Mn2Al5 [P4/mbm], (100) surface, 8.8 Å film by DFT-PBE -> density of states within about 0.2 eV of the Fermi energy 0.548 states/eV per atom, spin polarization near E_F -23.65 %, highest spin moment of any atom 2.787 μ_B
Ge4ScTa [F222, no. 22], (110) slab, 8.8 Å slab by DFT-PBEsol -> density of states within about 0.2 eV of the Fermi energy 0.564 states/eV per atom